{"compound": "c-Si", "system": "Co_i-B_Si complex, charge 0, spin 1, about C3v symmetry, nucleus: Si with 4 Si at 2.36 to 2.41 Å and 1 Co at 2.44 Å, 2.44 Å from the atom with the most spin, mean of 3 alike", "method": "HSE06", "remark": "the isotropic part lacks core polarization", "isotropic hyperfine constant a(²⁹Si) [MHz]": -7.16, "²⁹Si anisotropic hyperfine parameter b (with A∥ = a + 2b) [MHz]": 1.01}